Calculated properties

* Na2Li4Ti3Cl18 (R-3): r2SCAN+rVV10 volume 22.1 Å³ per atom
* Mg4Zn4As2Te3Se2 (R3m): r2SCAN+rVV10 volume 22.7 Å³ per atom
* Zn32SiTe31 (P-4m2): r2SCAN volume 28.3 Å³ per atom
* CaRe2O8 (I-4): r2SCAN volume 14.8 Å³ per atom